{"formula": "the first transition state in the aqueous cleavage of the Sn-O bond of Sn(CH3)2(OH)-OSn(OH)2CH3 (a cluster model of a tin-oxo resist) by H2O2 (keeping its O-O bond)", "case": "3 further explicit waters, etchant at 1 mol/L, a path on which the metal first binds the new group; at this point: Sn-O forms and H transfer", "xc": "B3LYP-D4/C-PCM", "distance between the central Sn and the leaving O [angstrom]": 2.136, "magnitude of the unstable-mode frequency [cm⁻¹]": 606, "tin–oxygen separation along the forming bond [angstrom]": 2.411, "forming bond–leaving group bond angle [deg]": 73}
{"formula": "2nd TS for Sn-O cleavage with HF₂⁻(aq) as the etching species and the SnF₃-OSn(OH)₃ cluster standing in for SnO₂", "case": "3 further explicit waters, etchant at 1 mol/L, a path on which the metal first binds the new group; at this point: Sn-F forms, Sn-O breaks and H transfer", "xc": "B3LYP-D4/C-PCM", "distance between the central Sn and the leaving O [angstrom]": 2.096, "magnitude of the unstable-mode frequency [cm⁻¹]": 192, "tin–fluorine separation along the forming bond [angstrom]": 2.512, "forming bond–leaving group bond angle [deg]": 67}
{"formula": "reaction intermediate for cleavage of the Sn–O bond in Sn(OH)F₂-OSn(OH)₃ (SnO₂ cluster model) by HF in aqueous solution", "case": "3 further explicit waters, etchant at 1 mol/L, a path on which the metal first binds the new group; at this point: with the bond whole and a new group other than water on the metal", "xc": "B3LYP-D4/C-PCM", "distance between the central Sn and the leaving O [angstrom]": 2.108}